DFT results

bare Ge(100), with buckled dimers (p(2×2)), reaction Zr(NMe2)4 → Zr(NMe2)3* + NMe2* (dissociative adsorption), 1.28 nm² cell by r2SCAN+rVV10 (remark: crowded by its periodic images; the saddle may be that of another motion) => zero-point correction to Ea from the adsorbed state -0.02 eV, ZPE correction to the transition state energy, referenced to the separated reactants 0.04 eV